{"formula": "pristine (0001) facet of α-phase Al2O3", "case": "surface Al atom (bonded to 3 O, and to C of the adsorbate; 0.4 Å above the adsorbate-free surface's top heavy atom) beside intact adsorbed GaEt3, θ = 0.73 nm⁻²", "xc": "r²SCAN+rVV10", "remark": "at best metastable, as a reacted form is lower", "shortest bond length Al-O [Å]": 1.71, "longest bond length Al-O [Å]": 1.79, "bond length Al-C (to the adsorbate) [Å]": 2.07}